DFT results

| Compound | Symmetry | Functional | Shear modulus μ [GPa] | Young's modulus (Y) [GPa] |
|---|---|---|---|---|
| LiPtScSi | F-43m, #216 | DFT-r2SCAN | 69 | 175 |
| AcBi2 | P21/c | r2SCAN+rVV10 | 26 | 66 |
| ThCr2Si2-type RbCo2Se2 | I4/mmm | DFT-r2SCAN | 26 | 65 |
| KLuMo2O8 | Pbcn | DFT-r2SCAN | 18 | 47 |
| MgZnGe2As4 | Pc | r2SCAN+rVV10 | 34 | 88 |
| CsInTe2 | I-42d | r2SCAN+rVV10 | 8 | 21 |
| orthorhombic CuO6Ta2 | - | r2SCAN+U | 108 | 274 |
| Mg6Pd3Sn | Cmmm, #65 | DFT-r2SCAN | 29 | 77 |
| Cd2Sn2As3P | C2 | r2SCAN+rVV10 | 27 | 70 |
| Br2Sn2Te | R-3m, #166 | r2SCAN+rVV10 | 11 | 29 |
| Ca3F14H4O12Tm12 | P-3m1, #164 | DFT-r2SCAN | 61 | 155 |
| ordered In0.25Ga0.75As | I-42m, #121 | r2SCAN+rVV10 | 42 | 104 |
| Cl3CsGe | I-43m, #217 | r2SCAN+rVV10 | 10 | 24 |
| GeTe2Tl | P21/c, #14 | r2SCAN+rVV10 | 11 | 27 |
| Be2CGaTa3 | Fd-3m, #227 | DFT-r2SCAN | 148 | 358 |
| Al3Cu9Ge | P63/m, #176 | DFT-r2SCAN | 62 | 162 |
| B2 CoFe | - | DFT-r2SCAN | 119 | 297 |
| AlO6Pb2Ta | Fm-3m, #225 | DFT-r2SCAN | 101 | 257 |
| CaCu2NaO4 | I4/mmm, #139 | DFT-r2SCAN | 69 | 175 |
| MgHfF6 | Fm-3m | DFT-r2SCAN | 41 | 105 |
| AlCo4PSi6 | P-43m, #215 | DFT-r2SCAN | 67 | 179 |
| LaOBr | P4/nmm | DFT-r2SCAN | 28 | 68 |
| Ge4O3S5 | P2, #3 | DFT-r2SCAN | 19 | 45 |
| CdP2 | I4122 | DFT-r2SCAN | 29 | 73 |
| ZnCr2N3 | Immm | DFT-r2SCAN | 124 | 316 |
| Cd4Se3S | I-42m | DFT-r2SCAN | 16 | 43 |
| YAlH6 | R-3m | DFT-r2SCAN | 56 | 135 |
| Mn3FeO4 | C2/m | r2SCAN+U | 67 | 177 |
| CsLaSiO4 | P212121 | DFT-r2SCAN | 21 | 51 |
| CdSe3Zn2 | Cmc21, #36 | r2SCAN+rVV10 | 23 | 61 |
| B2BeCN4 | I-42m, #121 | DFT-r2SCAN | 357 | 807 |
| Ta2NbWMo2N4 | Amm2 | DFT-PBEsol | 182 | 463 |